Computed values

Pm-3m SrMg(100) on P-4m2 Ga2AsP(100) [zincblende (110)]
functional: r2SCAN+rVV10
minimum atom–atom distance between film and substrate: 2.51 Å
interface dipole Δ: -1.15 eV